DFT results

tetragonal ScIn2Al (No. 123), using the YIn2Al cell parameters by optB88-vdW (remark: doubtful) -> mean Fermi velocity 5.741 10⁵ m/s
tetragonal ScLa2Y (No. 119) by HSE06 -> mean Fermi velocity 2.791 10⁵ m/s
tetragonal MoNi2Al (No. 123) by r2SCAN+SOC (remark: doubtful) -> mean Fermi velocity 3.464 10⁵ m/s
tetragonal ScZrRuCu (No. 99) by HSE06 (remark: doubtful) -> mean Fermi velocity 5.066 10⁵ m/s
V2WRh (P4/mmm) by OFR2 (remark: doubtful) -> mean Fermi velocity 2.414 10⁵ m/s
tetragonal zirconium monosulfide (No. 129), +1.6% biaxial strain parallel to (110), zero out-of-plane strain by optB88-vdW (remark: doubtful) -> mean Fermi velocity 4.422 10⁵ m/s
orthorhombic AgCuIn2 (No. 38) by mBEEF (remark: doubtful) -> mean Fermi velocity 12.00 10⁵ m/s
tetragonal Au2AgAl (No. 123) by r2SCAN (remark: doubtful) -> mean Fermi velocity 10.19 10⁵ m/s